Simulation summary

When DGG (Dy3Ga5O12) in Ia-3d is calculated with DFT-HSE06, the enthalpy of formation is -2.68 eV atom⁻¹.
When InMg2AgSe4 in Pmn2_1 (temperature: 300) is calculated with DFT-PBEsol, the largest eigenvalue of the κl tensor at 300 K (Peierls–Boltzmann equation, DFT-PBEsol) is 1.83 W/m-K, the average κL at 300 K without isotope scattering (PBEsol, phonon BTE) is 1.71 W/m-K, the relative contribution of four-phonon processes to the scattering of heat-carrying modes at 300 K, from the Boltzmann transport equation with the PBEsol functional is 25.4 %, the Λ50 (PBEsol phonon BTE, 300 K) is 49.1 nm, the a-axis lattice thermal conductivity at 300 K (BTE, PBEsol) is 1.75 W/m-K and the κL along b at 300 K (BTE, PBEsol) is 1.48 W/m-K.
We ran DFT-r2SCAN on CuZr2Mg in P4mm and found that its enthalpy of formation is -0.07 eV atom⁻¹.
When a (100)-oriented sulvanite-type copper vanadium telluride surface is calculated with DFT-r2SCAN (remark: may be polar), the specific surface energy is 0.51 J/m2.
When Zn2AcCa in Fm-3m is calculated with DFT-PBEsol, the magnetization M is 0.00 μ_B/atom.
When Sc2Rh3In in P-3m1 is calculated with DFT-r2SCAN, the rms Fermi velocity is 3.95 10⁵ m/s, the unscreened plasma frequency along a is 2.17 eV, the plasma frequency ωp along b is 2.17 eV and the c-axis plasma frequency is 2.06 eV.
When Al2La2Si3 in C2/m is calculated with DFT-r2SCAN, the magnetization M is 0.00 μ_B/atom.
When a (100)-oriented Pd4SrSb2 surface in P4_2/mnm is calculated with DFT-r2SCAN, the electron work function is 2.85 eV.
We ran r2SCAN+rVV10 on AlLa2Te in Cmcm (remark: the magnetic order is undecided) and found that its magnetization M is 0.06 μ_B/atom.
We ran Boltzmann equation in r2SCAN+rVV10, with Hg's mass set to 112.4 on ordered Hg0.2Cd0.8Te in I-4 (temperature: 300, mass of: Hg, mass: 112.4) and found that its directionally averaged κL at 300 K from the r2SCAN phonon BTE with one element's mass altered is 2.09 W/m-K, its r2SCAN Boltzmann-transport lattice thermal conductivity κl along the best-conducting direction at 300 K after mass substitution on one element is 2.17 W/m-K, its smallest principal component of the lattice thermal conductivity tensor at 300 K from the Boltzmann transport equation with r²SCAN and a modified mass for one element is 1.94 W/m-K, its κ_lat anisotropy ratio (max/min) at 300 K from the r2SCAN phonon BTE with mass substitution on a single element is 1.12, its mean phonon thermal conductivity of the isotopically pure crystal at 300 K from the Boltzmann transport equation in r2SCAN, with the mass of one element altered is 2.10 W/m-K and its mean relative phonon linewidth at 300 K (BTE, r2SCAN, one element's mass changed) is 4.01 %.
When Ba3Ge2B6O16 in P-1 is calculated with DFT-r2SCAN (remark: with a line 93% as strong at 191 cm⁻¹), the dominant Raman peak position (120–400 cm⁻¹ window) is 184 1/cm.
When MgZr2Cd in P4mm is calculated with DFT-r2SCAN, the shear modulus μ is 34 GPa and the Young modulus is 89 GPa.